DFT results

## C8H17B10NO [P21, No. 4]
r²SCAN+rVV10 results
quadrupole coupling size (N): 4.27 MHz
highest NQR line (N): 3.43 MHz

## La2MnZn3Ge4 [P-4m2, No. 115]
DFT-r2SCAN results
net moment: 0.00 μB/atom

## Sr8MgPt2 [C2/m, No. 12]
DFT-r2SCAN results
resistivity times mean free path along worst axis: 38.3 ×10⁻¹⁶ Ω m²

## Na6FeF8 [Immm]
r²SCAN+U results
energy above hull: 11 meV/atom
density: 2.95 g/cm³